Computed values

We ran hybrid DFT (HSE06) on Mo₄Y₃LaO₁₄ in P1̄ and found that its computed smallest direct band-gap energy Eg,dir is 1.13 eV. We ran hybrid DFT (HSE06) on ScLaTe₃ in Pnma and found that its computed smallest direct band-gap energy Eg,dir is 0.19 eV, its computed fundamental gap including spin–orbit effects is 0.10 eV and its computed smallest same-k valence-to-conduction gap with SOC is 0.12 eV. We ran DFT (r2SCAN) on ZnCuTl₂F₆ in I4/mmm and found that its computed smallest direct band-gap energy Eg,dir is 1.73 eV and its computed fundamental gap including spin–orbit effects is 1.64 eV. When Ba2HgTe2F2 in P-4m2 is calculated with hybrid DFT (HSE06), the computed smallest direct band-gap energy Eg,dir is 1.92 eV, the computed fundamental gap including spin–orbit effects is 1.66 eV and the computed smallest same-k valence-to-conduction gap with SOC is 1.66 eV.